Calculated properties

1. Y6FeSn2 in P-62m: vdW-DF2 net magnetic moment μ 0.04 μB per atom
2. Co5Ir in P-62m, hexagonal, Zn incorporated on the Co sublattice (next to 9 Co and 3 Ir), 1 in 30: N12 (remark: doubtful: it includes the strain energy of another functional's geometry) substitution energy -0.11 eV
3. AgBrCl in Cm, monoclinic, two-dimensional crystal, 4 layers: r²SCAN+D3(BJ) mean density of states in a window of roughly ±0.2 eV centred on E_F 0.716 states/eV per atom
4. SnTiZrS6, Sb incorporated on the S sublattice (site 1 of 2) in a sheet, 1 in 24: TM (remark: doubtful: it includes the strain energy of another functional's geometry) substitution energy 2.05 eV
5. Al16Rh7Ti6 in Fm-3m, cubic, neutral Al on the Rh site (site 1 of 2), 29-atom cell: HSE03 mean density of states in a window of roughly ±0.4 eV centred on E_F 0.267 states/eV per atom
6. Sr2HgAsSb in Cmc21: r²SCAN+D3(BJ) mean atomic volume 30.6 Å3/atom
7. Al4In3TiN8 in P3m1, trigonal: mBEEF mean density of states in a window of roughly ±0.4 eV centred on E_F 0.141 states/eV per atom
8. Rh2CuAl3 in P4/mmm, (110) surface, 8.3 Å film: HSE vacuum work function 4.70 eV